| Crystal | Method | Electronic density of states near the Fermi level (within about 0.2 eV) [states/eV per atom] | Average electron speed at the Fermi level [10⁵ m/s] | G_VRH [GPa] | VRH Young's modulus [GPa] | Second-order elastic constant C11 [GPa] | Second-order elastic constant C12 [GPa] | measured |
|---|---|---|---|---|---|---|---|---|
| face-centered cubic platinum | PBE | 1.875 | 4.117 | 53.40 | 149.5 | 307.4 | 220.8 | shear modulus 64.1 GPa, Young's modulus 170 GPa (fcc, 293 K), C11 347 GPa (fcc), C12 250.7 GPa (single crystal, 300 K) |